Compound; Symmetry; System; Method; Remark; Energy relative to the ordered Cc structure [meV per atom]
Hg3SeTe2; Cm; Cm order; r²SCAN; -; 4.075
HgZn₂Te₃; Cm, monoclinic; Cm ordering; sX-LDA; doubtful: it includes the strain energy of another functional's geometry; 5.559
Mg₃S₂Se; Cm, monoclinic; -; LDA; -; 2.656